Calculated properties

Crystal	Space group	System	Method	Remark	Result
ordered W0.25Mo0.75S2	P-6m2	-	r2SCAN+rVV10	-	vibrational free energy at 50 K 54 meV per atom; vibrational free energy at 100 K 53 meV per atom; vibrational free energy at 200 K 44 meV per atom; vibrational free energy at 298 K 26 meV per atom; vibrational free energy at 600 K -67 meV per atom; vibrational free energy at 1000 K -247 meV per atom
MgTiNi2Sb2	I-42d	-	r2SCAN with spin–orbit coupling	The undoped crystal's own electrons and holes change the coefficient by 10 μV/K or more up to 10¹⁹ per cm³ at 600 K and up to 10²⁰ at 900 K, and the second set's often at heavier doping and lower temperature too. Those values hang on the gap, and on giving electrons and holes the same relaxation time. HSE06 gives these bands a gap of 0.54 eV	σ/τ at zero doping and T = 300 K 0.00050 ×10¹⁸ per Ω m s; σ/τ at zero doping and T = 600 K 0.11 ×10¹⁸ per Ω m s; σ/τ at zero doping and T = 900 K 0.96 ×10¹⁸ per Ω m s
Gd3YO6	R-3	-	r²SCAN	-	vibrational free energy at 50 K 55 meV per atom; vibrational free energy at 100 K 53 meV per atom; vibrational free energy at 200 K 42 meV per atom; vibrational free energy at 298 K 22 meV per atom; vibrational free energy at 600 K -75 meV per atom; vibrational free energy at 1000 K -262 meV per atom
Sr2Ir(OH)8	P2_1/c	-	r²SCAN	-	RMS atomic displacement (Sr, a axis, 298 K) 0.093 Å; Sr rms displacement from equilibrium along b, ⟨u_b²⟩^(1/2), at 298 K 0.096 Å; root-mean-square displacement of strontium along the c axis at 298 K 0.089 Å; RMS atomic displacement (Ir, a axis, 298 K) 0.075 Å; Ir rms displacement from equilibrium along b, ⟨u_b²⟩^(1/2), at 298 K 0.075 Å; root-mean-square displacement of iridium along the c axis at 298 K 0.075 Å
CuZn2AlTe4	I-42m	valence-band holes	r2SCAN with spin–orbit coupling	-	thermoelectric power (TEP) at 900 K with doping of 1e+18 per cubic centimetre 630 uV/K; thermoelectric power (TEP) at 900 K with doping of 1e+19 per cubic centimetre 433 uV/K; thermoelectric power (TEP) at 900 K with doping of 1e+20 per cubic centimetre 244 uV/K; thermoelectric power (TEP) at 900 K with doping of 1e+21 per cubic centimetre 102 uV/K
LaHBr2	P6_3/mmc	-	r2SCAN+rVV10	-	shortest La–H bond length 2.36 Å; shortest La–Br bond length 3.07 Å
FeVSbO6	P4_2nm	-	r2SCAN+U and HSE06	-	square of the largest thickness-shear coupling factor k 0.0 %; maximum effective transverse piezoelectric stress constant of a clamped thin film 0.08 C/m2; highest figure of merit for piezoelectric energy harvesting 0.02 GPa
L21 Co2FeAl	-	-	GGA-PBEsol	-	bulk resistivity at room temperature 5.3 μΩ cm
SrAg2O2	I4_1/amd	valence-band holes	r2SCAN with spin–orbit coupling	-	thermoelectric power (TEP) at 600 K with doping of 1e+18 per cubic centimetre 707 uV/K; thermoelectric power (TEP) at 600 K with doping of 1e+19 per cubic centimetre 509 uV/K; thermoelectric power (TEP) at 600 K with doping of 1e+20 per cubic centimetre 314 uV/K; thermoelectric power (TEP) at 600 K with doping of 1e+21 per cubic centimetre 138 uV/K
BaMg2Pb2	P4/nmm	electrons	r2SCAN with spin–orbit coupling	The undoped crystal's own electrons and holes change the coefficient by 10 μV/K or more up to 10²⁰ per cm³ at 300 K, up to 10²¹ at 600 K and up to 10²¹ at 900 K, and the second set's often at heavier doping and lower temperature too. Those values hang on the overlap, and on giving electrons and holes the same relaxation time. r2SCAN can close a real gap. HSE06 gives these bands no gap	thermoelectric power (TEP) at 900 K with doping of 1e+18 per cubic centimetre -43 uV/K; thermoelectric power (TEP) at 900 K with doping of 1e+19 per cubic centimetre -43 uV/K; thermoelectric power (TEP) at 900 K with doping of 1e+20 per cubic centimetre -39 uV/K; thermoelectric power (TEP) at 900 K with doping of 1e+21 per cubic centimetre -14 uV/K
TiGe2O6	C2/c	temperature: 300 K	r²SCAN	-	frequency at 50% cumulative lattice thermal conductivity for 100 nm grains 98 cm⁻¹; frequency at 90% cumulative lattice thermal conductivity for 100 nm grains 306 cm⁻¹
ZnGeTeO6	P312	-	r²SCAN	-	rms atomic displacement of zinc per Cartesian direction at 0 K 0.045 Å; rms atomic displacement of germanium per Cartesian direction at 0 K 0.034 Å; rms atomic displacement of tellurium per Cartesian direction at 0 K 0.028 Å; rms atomic displacement of oxygen per Cartesian direction at 0 K 0.051 Å
SrAgSF	P4/nmm	electrons in the conduction band	HSE06 with spin–orbit coupling	-	thermoelectric power (TEP) at 300 K with doping of 1e+18 per cubic centimetre -368 uV/K; thermoelectric power (TEP) at 300 K with doping of 1e+19 per cubic centimetre -182 uV/K; thermoelectric power (TEP) at 300 K with doping of 1e+20 per cubic centimetre -55 uV/K
ZnFeGaO4	Imma	temperature: 300 K	r2SCAN+U	-	cubic force at classical thermal amplitudes (% of harmonic) 15; percent of heat-carrying phonon scattering due to four-phonon processes 5; tunnelling contribution as a percentage of thermal conductivity 2
InTi4N2S	P-6m2	-	r²SCAN	-	Tc assuming an effective Coulomb repulsion μ* of 0.10 1.8 K; Tc assuming an effective Coulomb repulsion μ* of 0.16 0.30 K
CoMnWO6	P-31c	temperature: 300 K	r2SCAN+U	-	cubic force at classical thermal amplitudes (% of harmonic) 14; percent of heat-carrying phonon scattering due to four-phonon processes 5; tunnelling contribution as a percentage of thermal conductivity 5
KAuO	I4/mmm	-	r²SCAN	-	mean force-constant self-term for K 43 N/m; mean force-constant self-term for Au 202 N/m; mean force-constant self-term for O 184 N/m
AgPSe	Pnma	holes	HSE06 with spin–orbit coupling	-	thermoelectric power (TEP) at 300 K with doping of 1e+18 per cubic centimetre -28 uV/K; thermoelectric power (TEP) at 300 K with doping of 1e+19 per cubic centimetre 76 uV/K; thermoelectric power (TEP) at 300 K with doping of 1e+20 per cubic centimetre 70 uV/K; thermoelectric power (TEP) at 300 K with doping of 1e+21 per cubic centimetre 29 uV/K
K3Co2F7	C2	-	r2SCAN+U and HSE06	-	largest longitudinal component of the piezoelectric stress tensor in any direction 0.03 C/m2; maximum d33 over all directions 0.3 pC/N; maximum piezoelectric strain constant in shear 0.7 pC/N; magnitude of dh 0.1 pC/N; max. longitudinal piezo voltage constant g 5.2 mV m/N; largest squared electromechanical coupling coefficient for thickness vibration 0.0 %
Al3AsTe3	Cm	temperature: 300 K	r2SCAN+rVV10	-	phonon thermal conductivity in the a direction inside one 100 nm grain 3.1 W m⁻¹ K⁻¹; intragrain lattice thermal conductivity along b for a grain size of 100 nm 8.0 W m⁻¹ K⁻¹; single-grain lattice thermal conductivity κl (c axis, 100 nm grain) 3.5 W m⁻¹ K⁻¹
CsTmCoS3	Cmcm	temperature: 300 K	r2SCAN+rVV10	-	phonon thermal conductivity in the a direction inside one 100 nm grain 3.5 W m⁻¹ K⁻¹; intragrain lattice thermal conductivity along b for a grain size of 100 nm 0.64 W m⁻¹ K⁻¹; single-grain lattice thermal conductivity κl (c axis, 100 nm grain) 1.9 W m⁻¹ K⁻¹
Sr10(PO4)6S	P-3	electrons in the conduction band	HSE06 with spin–orbit coupling	-	thermoelectric power (TEP) at 900 K with doping of 1e+18 per cubic centimetre -624 uV/K; thermoelectric power (TEP) at 900 K with doping of 1e+19 per cubic centimetre -426 uV/K; thermoelectric power (TEP) at 900 K with doping of 1e+20 per cubic centimetre -234 uV/K; thermoelectric power (TEP) at 900 K with doping of 1e+21 per cubic centimetre -66 uV/K
Mg5ZnO6	C2/m	temperature: 300 K	r²SCAN	-	cubic force at classical thermal amplitudes (% of harmonic) 13; percent of heat-carrying phonon scattering due to four-phonon processes 7
KAgF4	I4/mcm	-	r²SCAN	-	centroid of the K-projected phonon DOS 140 cm⁻¹; centroid of the Ag-projected phonon DOS 195 cm⁻¹; centroid of the F-projected phonon DOS 277 cm⁻¹